Computed values

| compound | space group | system | functional | remark | result |
|---|---|---|---|---|---|
| Ge1 Si2 Te5 | No. 12 | - | r²SCAN+rVV10 | - | computed band gap 0.00 eV |
| MnFe2Ir | Amm2 | - | DFT-r2SCAN | - | bulk modulus 195 GPa |
| Hf1 Ni2 O5 | No. 55 | - | r²SCAN+U | - | volume 9.8 Å³ per atom |
| Co2 Zn3 | No. 139 | - | r²SCAN+rVV10 | - | largest atomic moment 1.56 μB; magnetisation 0.56 T; size of the spin polarisation at Fermi level 5 %; lead of parallel spins over the best other order 11 meV per magnetic atom |
| B1 Bi1 Mn1 Y2 | No. 12 | - | r²SCAN+rVV10 | - | magnetic moment 0.00 μB per atom |
| Al9 P1 | No. 6 | - | DFT-r2SCAN | - | formation energy -0.01 eV per atom |
| Nb3 Se6 Ta1 Te2 Ti1 | No. 194 | double counting: fixed, kelvin: 600 | PBEsol+DMFT at 600 K with a fixed double counting, paramagnetic | - | paramagnet's gap by DMFT 0.0 eV; mass enhancement by DMFT 1.69; electronic heat capacity coefficient γ by DMFT, per formula unit 13.3 mJ/(mol K²); paramagnet's largest lasting local moment along one axis by DMFT 0.64 μB; largest instantaneous local moment along one axis by DMFT 1.71 μB |
| Cu2 O4 Sc1 | No. 15 | - | G0W0 from HSE06 | - | least direct gap within one spin by G0W0 from HSE06 2.44 eV; splitting of the conduction edge between the spins by G0W0 from HSE06 0.00 eV; band gap by G0W0 from HSE06 2.35 eV; splitting of the valence edge between the spins by G0W0 from HSE06 0.00 eV |
| Fe1 Mn1 O5 V1 | No. 36 | - | r²SCAN+U | - | magnetic moment 0.00 μB per atom |
| F1 In1 O1 | No. 70 | - | the RPA on the bulk modulus (on r²SCAN's orbitals) | - | bulk modulus by the RPA 162 GPa |
| Ge1 O2 Ti2 | No. 1 | - | DFT-r2SCAN | - | density 5.37 g/cm³; energy above competing phases 91 meV/atom; cohesive energy 5.99 eV/atom; states at Fermi level 0.29 per eV per atom |
| Cu1 Ir1 O2 | No. 10 | - | DFT-r2SCAN | the magnetic order is undecided | magnetic moment 0.10 μB per atom |